Calculated properties

[r²SCAN] Y2Mg2Ni15 (R-3m): first-neighbor distance r(Ni–Ni) = 2.39 Å, first-neighbor distance r(Mg–Mg) = 2.51 Å, shortest Y–Ni bond length = 2.91 Å
[r²SCAN+rVV10] BaPbI4 (C2/m): shortest Pb–I bond length = 3.22 Å, shortest Ba–I bond length = 3.41 Å
[r²SCAN+rVV10] C2H7N7O (#14): shortest H–N bond length = 1.01 Å, shortest C–O bond length = 1.27 Å, first-neighbor distance r(N–N) = 1.29 Å, shortest C–N bond length = 1.33 Å
[r²SCAN+rVV10] Rb2PdI6 (Fm-3m): shortest Pd–I bond length = 2.70 Å, shortest Rb–I bond length = 3.94 Å
[r²SCAN] Rh3Sb (P63/mmc): first-neighbor distance r(Rh–Rh) = 2.73 Å, shortest Rh–Sb bond length = 2.77 Å
[r²SCAN] Rb2PtO2 (#139): shortest Pt–O bond length = 1.84 Å, shortest Rb–O bond length = 2.86 Å
[r²SCAN] Co2RhPt (P4/mmm): shortest Co–Pt bond length = 2.63 Å, shortest Co–Rh bond length = 2.63 Å
[r²SCAN+rVV10] PuCCl (#12): first-neighbor distance r(C–C) = 1.34 Å, shortest Pu–C bond length = 2.32 Å, shortest Pu–Cl bond length = 2.80 Å
[r²SCAN] Ta6VMo5 (#71): shortest Ta–Mo bond length = 2.76 Å, shortest Ta–V bond length = 2.79 Å
[r²SCAN+U+rVV10] Cs2NiGeBr6 (#225): shortest Ni–Br bond length = 2.58 Å, shortest Ge–Br bond length = 2.76 Å, shortest Cs–Br bond length = 3.78 Å
[r²SCAN] Sc4Ni2RhGa (#166): shortest Sc–Rh bond length = 2.72 Å, shortest Sc–Ni bond length = 2.75 Å, shortest Sc–Ga bond length = 2.81 Å
[r²SCAN+rVV10] K2SiCl6 (Fm-3m): shortest Si–Cl bond length = 2.22 Å, shortest K–Cl bond length = 3.37 Å
[r²SCAN+U] NaCeTi2O6 (Pmn21): shortest Ti–O bond length = 1.93 Å, shortest Na–O bond length = 2.38 Å, shortest Ce–O bond length = 2.39 Å
[r²SCAN+rVV10] CsLiTlSb (#160): shortest Li–Sb bond length = 2.77 Å, shortest Li–Tl bond length = 3.18 Å, shortest Cs–Tl bond length = 3.81 Å
[r²SCAN] SrNiAs (#109): shortest Ni–As bond length = 2.37 Å, shortest Sr–Ni bond length = 3.14 Å
[r²SCAN] K2RuTe3O12 (R-3m): shortest Te–O bond length = 1.89 Å, shortest Ru–O bond length = 1.97 Å, shortest K–O bond length = 2.96 Å
[r²SCAN+rVV10] CePI (#12): first-neighbor distance r(P–P) = 2.13 Å, shortest Ce–P bond length = 2.85 Å, shortest Ce–I bond length = 3.27 Å
[r²SCAN] Ac2FeN3 (#71): shortest Fe–N bond length = 1.95 Å, shortest Ac–N bond length = 2.65 Å
[r²SCAN+rVV10] C12H19Cl3O2 (P21): shortest C–H bond length = 1.09 Å, shortest C–O bond length = 1.20 Å, first-neighbor distance r(C–C) = 1.51 Å, shortest C–Cl bond length = 1.77 Å
[r²SCAN] Sr2MgUS5 (#36): shortest Mg–S bond length = 2.38 Å, shortest U–S bond length = 2.68 Å, shortest Sr–S bond length = 2.96 Å
[r²SCAN] ScIr2Ga7 (#139): shortest Ir–Ga bond length = 2.47 Å, first-neighbor distance r(Ga–Ga) = 2.90 Å, shortest Sc–Ga bond length = 2.90 Å
[r²SCAN] V2W4Mo (#1): shortest V–W bond length = 2.66 Å, shortest W–Mo bond length = 2.67 Å, first-neighbor distance r(W–W) = 2.69 Å
[r²SCAN] MnCu2Al3 (#123): shortest Cu–Al bond length = 2.55 Å, shortest Mn–Al bond length = 2.63 Å
[r²SCAN] Rb2USb3O12 (#166): shortest Sb–O bond length = 1.96 Å, shortest U–O bond length = 2.06 Å, shortest Rb–O bond length = 3.05 Å